Calculated properties

HSE gives V_O + 2 H near the a-Al2O3/a-InGaZn4O7 interface (1.0 Å into the amorphous InGaZn4O7 from interface 1) (remark: one site in one model; one charge is only metastable; the glass itself may hold the carrier; this method missed its lab check) a +2/0 CTL referenced to the VBM of amorphous InGaZn4O7 of 3.05 eV.

TASK gives an O vacancy with added 2 H near the interface of amorphous HfO2 on amorphous InGaZn4O7 (1.0 Å into the amorphous HfO2 from interface 1) (remark: one site in one model; a metastable level in HSE06; the same calculation in HSE06 missed its lab check) a +1/0 CTL referenced to the VBM of amorphous InGaZn4O7 of 0.14 eV.